Calculations on Th diffusion in bulk fcc Ir with DFT-PBEsol (remark: the same calculation in r2SCAN missed its lab check) yield an activation energy for migration of the Th–vacancy pair on Ir sites of 2.65 eV.
Calculations on substitutional P on the Ni site in amorphous Ni60Nb40 (site average) with RPBE on r2SCAN geometries (remark: not checked against measurements; a learned potential made the glass; only 2 sites gave a value; sites were chosen for an easy hop of the host's atom) yield a jump barrier into an adjacent nickel vacancy of 0.20 eV.
With PBEsol ΔSCF on r2SCAN+rVV10 geometries, we obtain for a surface O atom (bonded to 4 La; 0.6 Å below the adsorbate-free surface's top heavy atom) beside intact adsorbed pyridine on bare hexagonal La2O3(0001) (coverage 0.83 per nm²) (remark: its lab check passed, but had no case like this; the substrate's O line converged slowly; a little less sure, as it converged slowly) an O 1s chemical shift referenced to the substrate's own O 1s line of -0.16 eV.
With DD-RSH-CAM, we obtain for a Rh_Ca center in calcium fluoride (CaF2) (Fm-3m) (remark: less sure for a partly filled d or f shell; the host's gap may be too wide) a (−/2−) CTL above the VBM of 11.62 eV and a (−/2−) CTL below the CBM of 1.72 eV.
With r2SCAN ΔSCF, we obtain for an O atom (of a hydroxyl; neighbours Ga at 1.92 Å (which has 4 O), Ga at 1.95 Å (5 O); H at 0.993 Å; 0.99 Å from the defect) at interstitial H (charge +1; as a hydroxyl; nearest metals Ga at 2.3 Å, Ga at 2.4 Å, Ga at 2.7 Å, Ga at 2.9 Å and Ga at 3.0 Å) in amorphous Ga-Zn mixed oxide with a molar Ga-to-Zn ratio of 5:1 (remark: a learned potential made the glass; without the cell's charged background, about 0.2 eV higher per unit of positive charge) an O 1s core-level shift (CLS) from the mean O binding energy in the pristine film of 1.29 eV.
With r2SCAN with a full core hole, we obtain for an O atom (neighbours Ga at 1.87 Å (which has 4 O), In at 2.07 Å (5 O), In at 2.24 Å (6 O); 1.81 Å from the defect) at an O vacancy (charge +2; the missing O was bonded to 2 In and 1 Ga; nearest metals Ga at 2.1 Å, In at 2.3 Å, In at 3.2 Å, In at 3.2 Å and Zn at 4.0 Å) in a-InGaZnO4 at a low density of 4.75 g/cm³ (broadening width 1 eV, energies corrected to reproduce the experimental peak in ZnO) (remark: not checked against measurements; a learned potential made the glass; includes a lasting rearrangement of the glass) an oxygen K-edge photoabsorption cross section at peak 1 of 4 of 1.08 Mb, an O K-edge absorption cross section at the 2nd of 4 peaks of 0.94 Mb, an O K-edge XAS peak height (absolute cross section, 3rd of 4 peaks) of 0.57 Mb and an O K-edge NEXAFS peak height (absolute cross section, 4th of 4 peaks) of 0.52 Mb.
Calculations on an Ta atom dissolved interstitially in amorphous Ti37Al27C36 (starting positions at the largest voids, after relaxation, mean over sites) with DFT (r2SCAN) (remark: not checked against measurements; a learned potential made the glass) yield an insertion energy relative to bulk Ta of 0.03 eV.
With HSE06-D3(BJ)//r2SCAN+rVV10, we obtain for the reaction Ti(NMe2)4 → Ti(NMe2)3* + NMe2* (dissociative adsorption) on bare monoclinic ZrO2(-111) (periodic cell with a 1.33 nm² cross section) (remark: r2SCAN+rVV10 missed its lab check on barriers; a higher saddle may lie on the way) an activation energy from the adsorbed state of 0.80 eV, a TS energy relative to isolated reactants of -2.43 eV, a reverse barrier of 0.10 eV and an overall ΔE‡ (greatest rise from any state to any that follows it) of 0.80 eV.
Calculations on an N atom (in C2H8NOSn; bonded to H, 2 C and Sn; donating an H bond to O) of the adsorbed product of the step (O)2Sn(NMe2)2* + H2O → (O)2Sn(NMe2)(OH)* + HNMe2 (earlier: Sn(NMe2)4 binds at O-H and loses NMe2 as HNMe2, then the grafted group loses NMe2 as HNMe2 to another O-H) on hydroxylated rutile SnO2(110), with 4.7 terminal OH and 4.7 bridging OH per nm² (coverage 0.78 per nm²) with r2SCAN on r2SCAN+rVV10 geometries (remark: one NMe2 had taken a further hydrogen beforehand, which the equation doesn't show; the product may have lower forms) yield a ground-state partial charge on N from Bader analysis of -1.21 e, a Bader charge on N in the core-hole state, including the charge of the hole of -1.22 e and a screening electrons gained by the adsorbate with the core hole (Bader count, which overstates charge transfer) of 0.24.
With r2SCAN molecular dynamics, we obtain for a struck N lattice atom in disilicon dinitride oxide (Si2N2O) (sinoite lattice with c < b < a, 3-fold Si-coordinated site, cell size 200 atoms, temperature 0 K, [0.24 -0.08 -1] knock-on, 35° off the vector to a bonded neighbour, Si atom 1.4 Å ahead with a lateral offset of 1.0 Å) a peak displacement of the struck atom (11.9 eV recoil) of 1.33 Å, a peak displacement of the struck atom (14.3 eV recoil) of 1.54 Å, a peak displacement of the struck atom (17.2 eV recoil) of 1.84 Å, a peak displacement of the struck atom (18.8 eV recoil) of 2.58 Å, a peak displacement of the struck atom (20.6 eV recoil) of 3.01 Å and a peak displacement of the struck atom (22.6 eV recoil) of 3.23 Å.
With HSE06-D3(BJ)//r2SCAN+rVV10, we obtain for the reaction AlMe3 → AlMe2* + Me* (dissociative adsorption) on bare Cu2O(111) (periodic cell with a 1.24 nm² cross section) (remark: the reference surface relaxed to a lower form) a calculated thin-slab band gap with surface states for the starting surface of 2.02 eV, an ε_HOMO of the starting slab relative to the vacuum level of -5.68 eV, a vacuum-referenced LUMO level of the slab prior to the reaction of -3.65 eV and a calculated E_gap (thin slab, incl. surface states, products adsorbed) of 1.74 eV.
Calculations on N substituting for O near the SiO2/GaN interfaces on both polar faces (6.0 Å inside the a-SiO2 layer, measured from interface 2 with the N-face (000-1) of GaN, site bonded to 2 Si atoms) with HISS (remark: one site in one model; the same calculation in HSE06 missed its lab check) yield an E_t − E_v (0/-1), GaN of 3.37 eV.
With PBE0-D3(BJ) on r2SCAN+rVV10 geometries, we obtain for the reaction As-As + HF → As-F + H-As of one molecule with one As-As bond in As2Se3 in non-crystalline form (representative 2.52 Å As–As bond, attacked As with 2 Se + 1 As neighbours, leaving As with 2 Se + 1 As at 93° and 106° to the bond) (remark: barely checked against measurements; a learned potential made the glass; probably about 0.2 eV too low, to judge by coupled cluster on molecules; the highest of 3 saddles; a higher saddle may lie on the way) a transition-state energy relative to the gas-phase molecule and pristine glass of 1.63 eV and an E_act with respect to the molecule's most favorable state next to the bond of 1.63 eV.
With r2SCAN + transition-state theory with a kT/h prefactor, we obtain for dangling bond on a germanium atom with two Ge and one O nearest neighbors, in the vicinity of the Al2O3/Ge(001) interface (0.9 Å into the Ge from interface 1, the upper (001) face of Ge against Al2O3, total charge 0, reaction: Ge-H → bare Ge + H in a nearby bond) (remark: one path at one site in one model; the bonds that change differ from those named; not checked against measurements) a log10 of the forward rate constant (s⁻¹) from the ZPE-corrected barrier at 125 °C of -11.5, a log10 of the forward rate constant (s⁻¹) from the ZPE-corrected barrier at 400 °C of -1.3, a common logarithm of the zero-point-corrected back-reaction rate in s⁻¹ at 125 °C of -4.5 and a common logarithm of the zero-point-corrected back-reaction rate in s⁻¹ at 400 °C of 2.8.
Calculations on gaseous Rh(hfac)(CO) (name: carbonyl(hexafluoroacetylacetonato)rhodium) with G0W0@ωB97X-D3(BJ)//ωB97X-D3(BJ) (remark: not checked against measurements) yield an IE of occupied level 31, numbered from the top with degenerate levels merged of 35.1 eV and an IE of occupied level 32, numbered from the top with degenerate levels merged of 38.4 eV.
With rev-vdW-DF2, we obtain for an ordered monolayer of the amine C12H27N (R-NH2 → RNH2*, R = dodecyl) on bare rutile GeO2(110) (remark: not checked against measurements; sensitive to the slab's thickness; a small difference, which magnifies errors; at one density or more, not every molecule is bonded to the surface) an energy change per molecule added on taking the packing density from 3.74 to 4.20 per nm² (negative if energy is released) of -1.3 eV.
With RPBE, we obtain for C diffusion along the Σ17 (530)[001] symmetric tilt grain boundary in bcc Mo (remark: the same calculation in r2SCAN missed its lab check) an activation energy for migration of interstitial C along [001] of 1.72 eV and an activation energy for migration of interstitial C along [3-50] of 1.72 eV.
With HSE06 on r2SCAN+rVV10 geometries, we obtain for polar orthorhombic (Pca21) ZrO2 with Ti on 12.5% of the cation sites ((001) film at -2% biaxial strain, one quasi-random Zr28Ti4O64 cell, lowest unconstrained path found for polarization reversal in 32 formula units) (remark: not checked against measurements; the path passes a structure below both polar states) an activation barrier for ferroelectric switching of 24.7 meV per formula unit.
Calculations on the splitting of surface-bound IrF6 into surface-bound IrF5 and F on the Al/Ir-terminated (110) face of IrAl already carrying 6.8 CH3 adsorbates per square nanometer (simulation cell of 1.02 nm² in the surface plane) with harmonic transition-state theory on r2SCAN+rVV10//rev-vdW-DF2 (remark: the same calculation in rev-vdW-DF2 missed its lab check on clean surfaces' barriers; the saddle has no imaginary mode on a rigid slab; any barrier to entering the layer is left out; may be too fast, as any rise to the separated fragments isn't counted) yield a log10 of the reactive sticking probability at 300 °C, assuming no blocking by the layer of 0.0.
With DFT (r2SCAN), we obtain for an In atom (with a share of the trapped electrons; neighbours O at 2.13, 2.14, 2.19 and 2.24 Å; nearest metal In at 2.78 Å; 2.05 Å from the defect) at an O vacancy (charge 0; the missing O was bonded to 3 In and 1 Ga; nearest metals In at 1.9 Å, In at 2.1 Å, In at 2.3 Å, Ga at 2.9 Å and Zn at 3.3 Å) in amorphous In-Ga-Zn-O (In:Ga:Zn = 3:1:2) (remark: a learned potential made the glass) a number of s electrons gained within the atom's sphere on introducing the defect of 0.08.
Calculations on a H_i center in zinc selenide (ZnSe) (μ_tot(q = +1) = 0 μB, μ_tot(q = 0) = 1 μB) with HISS (remark: a lower electronic state was found; one charge is never the lowest (negative U); one vibration describes it poorly; from an extrapolated curve; such values missed their lab check) yield a HR factor, q = 0, starting at the q = +1 geometry of 48.
With hybrid DFT (HSE06), we obtain for Sn on Zn's site with added H near the interface of amorphous Al2O3 on ZnO(11-20) (in the ZnO, 2.3 Å away from interface 1) (remark: one site in one model; shallow levels aren't counted) a stable charge state q at E_F = E_V (ZnO) of 3 e and a stable charge state for the Fermi level at the ZnO conduction band minimum of 1 e.
Calculations on the reaction RhO(cod)* → Rh(cod)* + O* on Rh(100) (cod: 1,5-cyclooctadiene) with r2SCAN+rVV10//rev-vdW-DF2 (remark: this method puts whole depositions too far uphill) yield a reaction energy relative to isolated adsorbed species, without coadsorbate interactions of -0.06 eV.
With r2SCAN+rVV10, we obtain for a Pb adatom on Pt(111) (remark: this method missed its lab check on barriers; the program warned about an electronic state) a ΔE_hop, easy direction of 0.140 eV.
Calculations on an O atom (bonded to 1 In and 3 Zn; 2.74 Å from the defect) at an O vacancy holding one H (charge +1; as H on metal; the missing O was bonded to 2 In and 2 Zn; nearest metals Zn at 1.9 Å, In at 2.1 Å, In at 2.2 Å, Zn at 2.7 Å and Zn at 3.4 Å) in amorphous In-Zn oxide (In:Zn = 1:2) with HSE06 on r2SCAN geometries (remark: such values missed their lab check; a learned potential made the glass; includes a lasting rearrangement of the glass; the sign means little, as η is near 1) yield a C_Q (e²qQ/h) of ¹⁷O of -1.96 MHz.
Calculations on Si on Hf's site next to Y on Hf's site in HfSiO4 (I41/amd) (charge -2, C1 symmetry, atom: the defect's Si, with 3 O as neighbours) with PBEsol at r2SCAN's lattice yield an Einstein frequency along the stiffest axis (all other atoms fixed) of 434 cm-1.
With r2SCAN on PBEsol geometries, we obtain for structurally amorphous Ru48Al12C40 (liquid-quenched) (remark: some light atoms bonded to each other; a learned potential made the glass) an approximate Ru contribution to the projected density of states at the Fermi level of 93 %, an approximate Al contribution to the projected density of states at the Fermi level of 1 % and an approximate C contribution to the projected density of states at the Fermi level of 6 %.
With DFT (r2SCAN), we obtain for a free-standing 1.28 nm thick (100) film of NiSi (Pnma) (20 atomic layers, both faces Si-terminated and cut 0.87 Å above the next Ni layer, with 5.4 O atoms/nm² adsorbed in an ordered layer on the top face, 300 K, current along [010], by projection on atomic spheres) a relative contribution of adsorbed oxygen to the ballistic conductance of 1.7 %, a fraction of the ballistic conductance carried by layer 1 from the top (Si) of 0.9 %, a fraction of the ballistic conductance carried by layer 2 from the top (Ni) of 11.4 %, a fraction of the ballistic conductance carried by layer 3 from the top (Ni) of 5.9 %, a fraction of the ballistic conductance carried by layer 4 from the top (Si) of 2.2 % and a fraction of the ballistic conductance carried by layer 5 from the top (Si) of 1.4 %.
Calculations on a Zn atom (bonded to 4 O; to 5 O without the defect; 2.24 Å from the defect) at an O vacancy (charge 0; the missing O was bonded to 2 In, 1 Ga and 1 Zn; nearest metals In at 1.7 Å, Ga at 1.8 Å, Zn at 2.2 Å, In at 2.4 Å and In at 3.4 Å) in amorphous In-Ga-Zn-O (In:Ga:Zn = 3:2:1) with HSE06 on r2SCAN geometries (remark: such values missed their lab check; a learned potential made the glass) yield an electric quadrupole interaction constant C_Q(⁶⁷Zn) of 21.1 MHz.
Calculations on an O atom (neighbours Ga at 1.87 Å (which has 4 O), Ga at 1.90 Å (4 O), Ga at 2.03 Å (3 O); 2.57 Å from the defect) at an O vacancy holding one H (charge -1; as H on metal; the missing O was bonded to 1 In and 2 Ga; nearest metals In at 1.9 Å, Ga at 2.0 Å, Ga at 2.8 Å, Ga at 3.5 Å and Ga at 3.6 Å) in amorphous In-Ga mixed oxide with a molar In-to-Ga ratio of 1:5 with LAK ΔSCF on r2SCAN geometries (remark: not checked against measurements; a learned potential made the glass; it may ionize in a larger cell; metals trap two of the electrons, and in HSE06 such forms are almost never as stable as charge +1; without the cell's charged background, about 0.2 eV higher per unit of positive charge) yield an O 1s core-level shift (CLS) from the mean O binding energy in the pristine film of -0.51 eV.
With DFT (r2SCAN), we obtain for a Ga atom (bonded to 5 O; 3.89 Å from the defect) at an O vacancy holding one H (charge +1; as H on metal; the missing O was bonded to 2 In and 2 Ga; nearest metals Ga at 1.6 Å, In at 2.2 Å, In at 2.3 Å, Ga at 2.6 Å and Ga at 3.6 Å) in amorphous In-Ga oxide (In:Ga = 1:1) (remark: such values missed their lab check; a learned potential made the glass) a ⁷¹Ga quadrupolar coupling constant C_Q of 23.2 MHz and an electric field gradient asymmetry parameter of 0.22.
With ωB97M-V/SMD//B3LYP-D4, we obtain for Al–O bond cleavage in the aluminum silicate cluster model Al(OH)2(H2O)–OSi(OH)3 by aqueous H2O2 with the reagent's O–O bond left intact (3 extra explicit H2O, [etchant] = 1 M, incoming ligand coordinates to the metal first) (remark: this method missed its lab check; the metal has fewer neighbors than in many solids, so may react far more easily than its film; the metal may hold too few waters; ωB97M-V's barriers on metals are below measured ones; forms with a further bridge, which can be much lower, were left out) an in vacuo electronic energy contribution to the free energy of activation at 25 °C of 77.3 kJ/mol, a solvation contribution to the Gibbs free energy of activation (implicit solvent, 25 °C) of -24.9 kJ/mol, a zero-point component ΔE_ZPE of the Gibbs activation energy at 25 °C of -3.9 kJ/mol, a thermal enthalpy contribution to the Gibbs free energy of activation at 25 °C of 0.2 kJ/mol and an activation entropy term −TΔS‡ at 25 °C of -0.9 kJ/mol.